Calculated properties

Within DFT (r2SCAN), the (0001) face of ScTiO₃ (space group R3̄) is found to have a surface energy of 1.21 J/m². Within DFT (PBEsol), the (101̄1) face of HfNbMn₄ (space group P6₃mc) is found to have a surface energy of 3.16 J/m². Within r2SCAN+rVV10, the (0001) surface of VMo3Se8 (space group P-6m2) is found to have a surface energy of 0.18 J/m². As measured, Fe2O3 (R-3c) has a mean surface energy of 1.35 J/m² (300 K). Within r2SCAN+U, the (112̄0) face of hematite (Fe₂O₃) is found to have a surface energy of 1.51 J/m². Within DFT (r2SCAN), the (11-23) surface of NiPd3S (space group R-3c) (no spin) is found to have a surface energy of 1.15 J/m². Within r2SCAN+rVV10, the (112̄0) face of Pb₂Sb₂Te₃ (space group R3̄m) (remark: perhaps lowered by a distortion) is found to have a surface energy of 0.29 J/m². The (101) face of Y₁₂Fe₅Pb (space group Immm) was studied in DFT-LDA (remark: perhaps lowered by a distortion), where its surface energy equals 1.30 J/m². The (110) face of tetragonal V₅Si₃ was studied in DFT (r2SCAN), where its surface energy equals 2.77 J/m². The (010) surface of V(AsO3)(O2) (space group Cc) was studied in DFT (r2SCAN), where its surface energy equals 0.23 J/m². Within DFT (r2SCAN), the (11-23) surface of KFeO2 (space group R3) (remark: may be polar) is found to have a surface energy of 0.67 J/m². Within r2SCAN+U, the (101) face of Cs₃MnCl₅ (space group I4/mcm) is found to have a surface energy of 0.17 J/m². The (100) face of InGe₂As (space group I4̄2d) was studied in r2SCAN+rVV10, where its surface energy equals 0.73 J/m². The (100) face of Co₂Pd₁₄S₇ (space group Fmm2) was studied in DFT (PBEsol), where its surface energy equals 1.15 J/m². The (101) face of Sr₃YCu₈O₁₆ (space group P4̄) was studied in DFT (r2SCAN), where its surface energy equals 1.30 J/m². The (221) face of Co₄RhGa₈ (space group P4/mmm) was studied in DFT (r2SCAN), where its surface energy equals 1.45 J/m². Within DFT (r2SCAN), the (211) surface of B2S3 (space group I213) (remark: perhaps lowered by a distortion) is found to have a surface energy of 0.22 J/m².